Calculated properties

| Compound | System | Theory | Remark | Lower limit of log10 of the uptake-rate ratio Ru(0001)/Ta$_{2}$O$_{5}$ at 150 °C | Lower limit of log10 of the uptake-rate ratio Ru(0001)/Ta$_{2}$O$_{5}$ at 250 °C | Lower limit of log10 of the uptake-rate ratio Ru(0001)/Ta$_{2}$O$_{5}$ at 350 °C | Upper end of the range of log10(rate on Ru(0001) / rate on Ta$_{2}$O$_{5}$) for uptake at 150 °C | Upper end of the range of log10(rate on Ru(0001) / rate on Ta$_{2}$O$_{5}$) for uptake at 250 °C | Upper end of the range of log10(rate on Ru(0001) / rate on Ta$_{2}$O$_{5}$) for uptake at 350 °C |
|---|---|---|---|---|---|---|---|---|---|
| pair of bare Ru(0001) and, as its reference, amorphous Ta$_{2}$O$_{5}$ with 4.7 OH/nm² | initial uptake of tricarbonyl(trimethylenemethane)ruthenium after the inhibitor 3-hexyne (100 Pa; a full layer wherever it stays), P$_{prec}$ = 10 Pa | transition-state theory on rev-vdW-DF2//r2SCAN+rVV10 (no better than guessing on published processes) | this method missed its lab check on sticking probabilities; first steps on ideal surfaces, not a film's selectivity; one patch of a glass that a learned potential made; the limits are for a further step that takes 1 s or no time; the slab has a lower form; this approach missed its lab check on selectivity; uptake on Ru(0001) is rough; uptake on Ta2O5 may be too low | -16.7 | -13.6 | -11.5 | -13.7 | -8.6 | -6.1 |